Task: estimate the r²SCAN+rVV10, harmonic result for Li2PbBi (Fm-3m).
Answer: lowest zone-centre optical mode frequency calculated with r2SCAN (negative if imaginary) 68 cm⁻¹, ω$_{max}$(Γ) (r2SCAN, no LO-TO splitting) 238 cm⁻¹, lowest phonon frequency at cell-doubling wave vectors from r2SCAN (negative values denote imaginary modes) 33 cm⁻¹, most negative vibrational frequency with the r2SCAN meta-GGA (0 if all frequencies are real) 0 cm⁻¹, highest r2SCAN phonon frequency 256 cm⁻¹ and r²SCAN mean phonon frequency 142 cm⁻¹

Task: estimate the r²SCAN+rVV10, harmonic result for AuBa$_{2}$Li$_{6}$ (P4mm) (element: Ba).
Answer: lowest zone-centre optical mode frequency calculated with r2SCAN (negative if imaginary) 26 cm⁻¹, ω$_{max}$(Γ) (r2SCAN, no LO-TO splitting) 354 cm⁻¹, lowest phonon frequency at cell-doubling wave vectors from r2SCAN (negative values denote imaginary modes) -59 cm⁻¹ and highest r2SCAN phonon frequency 359 cm⁻¹

Task: estimate the r²SCAN, harmonic result for SnLa$_{3}$C (Pm$\bar{3}$m).
Answer: lowest zone-centre optical mode frequency calculated with r2SCAN (negative if imaginary) 77 cm⁻¹, ω$_{max}$(Γ) (r2SCAN, no LO-TO splitting) 218 cm⁻¹, lowest phonon frequency at cell-doubling wave vectors from r2SCAN (negative values denote imaginary modes) 24 cm⁻¹, most negative vibrational frequency with the r2SCAN meta-GGA (0 if all frequencies are real) 0 cm⁻¹, highest r2SCAN phonon frequency 401 cm⁻¹ and r²SCAN mean phonon frequency 126 cm⁻¹

Q: What does r²SCAN, harmonic give for Sr2PdO3 (Immm)?
A: The lowest zone-centre optical mode frequency calculated with r2SCAN (negative if imaginary) is -89 cm⁻¹, the ω$_{max}$(Γ) (r2SCAN, no LO-TO splitting) is 624 cm⁻¹, the lowest phonon frequency at cell-doubling wave vectors from r2SCAN (negative values denote imaginary modes) is -80 cm⁻¹, the most negative vibrational frequency with the r2SCAN meta-GGA (0 if all frequencies are real) is -89 cm⁻¹ and the highest r2SCAN phonon frequency is 748 cm⁻¹.